We ran r2SCAN+rVV10 on CsNpS3 [Pm-3m, cubic] and found that its magnetization M is 0.40 μB per atom.
We ran r2SCAN+rVV10 on La5Ga2Bi2 [Cmce] and found that its magnetization M is 0.12 μB per atom.
We ran r2SCAN+rVV10 on CrVSe4 [P2/m, monoclinic] and found that its magnetization M is 0.56 μB per atom.
When CoNi9Ge2 [P4/mmm, tetragonal] is calculated with r2SCAN, the magnetization M is 0.44 μB per atom.
When YNi4Ag [F-43m] is calculated with r2SCAN, the magnetization M is 0.23 μB per atom.
We ran r2SCAN on C40 vanadium disilicide and found that its magnetization M is 0.06 μB per atom.
When CsMnPuI6 [P312, trigonal] is calculated with r2SCAN+U+rVV10, the magnetization M is 0.00 μB per atom.
When K3RaI4 [P63/mmc, hexagonal] is calculated with r2SCAN+rVV10, the magnetization M is 0.12 μB per atom.
We ran r2SCAN on Y2TiAu3Al4 [P-4m2] and found that its magnetization M is 0.00 μB per atom.
When HfNi15Al4 [P4/mmm] is calculated with r2SCAN, the magnetization M is 0.17 μB per atom.
We ran r2SCAN on ScTi4Ni5 [P4/mmm, tetragonal] and found that its magnetization M is 0.00 μB per atom.
When Tl2CaCoF6 [R-3m] is calculated with r2SCAN+U, the magnetization M is 0.30 μB per atom.
We ran r2SCAN+rVV10 on Rb3Np2VS6 [C2/m] and found that its magnetization M is 0.83 μB per atom.
We ran r2SCAN+U on BiCrBO5 [C2/c] and found that its magnetization M is 0.25 μB per atom.
When KTlNpCl6 [P-31c] is calculated with r2SCAN+U, the magnetization M is 0.33 μB per atom.
When CaNi12 [I4/mmm, tetragonal] is calculated with r2SCAN, the magnetization M is 0.61 μB per atom.
When FrCuUTe3 [Cmcm, orthorhombic] is calculated with r2SCAN+rVV10, the magnetization M is 0.00 μB per atom.
We ran r2SCAN+U on Ag2CuFeF7 [C2/c, monoclinic] and found that its magnetization M is 0.00 μB per atom.
We ran r2SCAN+U on CaIrO3-type sodium nickel trifluoride and found that its magnetization M is 0.00 μB per atom. When NaNiF3 (phase not stated) is measured, the saturation moment per atom is 0.0118 μB (in a saturating field, 77 K, weak ferromagnetic moment of canted antiferromagnet).
When Tl2Cr2GeTe6 [C2/m, monoclinic] is calculated with r2SCAN+rVV10, the magnetization M is 0.00 μB per atom.
When RbK2GdNb2O8 [P-3m1, trigonal] is calculated with r2SCAN, the magnetization M is 0.50 μB per atom.
We ran r2SCAN on CaMnAl9 [P63/mmc, hexagonal] and found that its magnetization M is 0.00 μB per atom.
When Mn5Sb2 [Ibam, orthorhombic] is calculated with r2SCAN, the magnetization M is 0.18 μB per atom.
We ran r2SCAN+U on Fe2O(BO3) [Pc] and found that its magnetization M is 0.00 μB per atom.
We ran r2SCAN on Ni8Pt [I4/mmm] and found that its magnetization M is 0.72 μB per atom.
We ran r2SCAN+rVV10 on RbCuCl3 [C2/c] and found that its magnetization M is 0.00 μB per atom.
We ran r2SCAN+U on Ba4FeIr2O10 [Cmc21, orthorhombic] and found that its magnetization M is 0.35 μB per atom.
We ran r2SCAN on Fe3Pd2Pt2 [C2/m, monoclinic] and found that its magnetization M is 1.53 μB per atom.
When TlPbNpCl6 [P-31c, trigonal] is calculated with r2SCAN+rVV10, the magnetization M is 0.44 μB per atom.
We ran r2SCAN+rVV10 on BaAuUTe3 [Cmcm, orthorhombic] and found that its magnetization M is 0.50 μB per atom.
When VW2Cr3 [P4/mmm] is calculated with r2SCAN, the magnetization M is 0.13 μB per atom.
When CuAl2O4 (copper(II) aluminate) [I41/amd, tetragonal] is calculated with r2SCAN, the magnetization M is 0.00 μB per atom.